Simulation summary

Within PBEsol, S diffusion along the Σ9 (221)[1-10] symmetric tilt grain boundary in fcc Ag (remark: the same calculation in r2SCAN missed its lab check) is found to have an activation energy for diffusion along [1-10] (including any defect formation energy) of 0.59 eV and an activation energy for diffusion along [11-4] (including any defect formation energy) of 1.03 eV.

diffusive transport of hydrogen along the Σ3[1-10](112) symmetric tilt GB in rhodium (fcc) was studied in r²SCAN (remark: this method missed its lab check), where its activation energy for diffusion along [1-10] (including any defect formation energy) equals 0.09 eV, its activation energy for diffusion along [11-1] (including any defect formation energy) equals 0.63 eV, its activation energy in the easiest direction minus the bulk value equals -0.28 eV and its effective boundary activation energy with segregation, Q<sub>gb</sub> + E<sub>seg</sub>, minus the bulk activation energy (lowest-Q direction) equals -0.57 eV.

Within RPBE, Ru self-diffusion in bulk hcp Ru (remark: the same calculation in r2SCAN missed its lab check) is found to have an activation energy of diffusion, E<sub>a</sub>, with any defect formation energy included of 4.91 eV.

Al lattice diffusion in face-centred cubic Cu was studied in RPBE (remark: the same calculation in r2SCAN missed its lab check), where its activation energy of diffusion, E<sub>a</sub>, with any defect formation energy included equals 1.63 eV.

Within r²SCAN, F lattice diffusion in face-centred cubic Al (remark: this method missed its lab check) is found to have an activation energy of diffusion, E<sub>a</sub>, with any defect formation energy included of 0.86 eV.